Computed values

Ge substituting for B in CuBS2 (space group I-42d) (1 in 8) was studied in SevenNet-l3i5 (machine-learned potential), where its substitution energy E_sub equals 0.50 eV.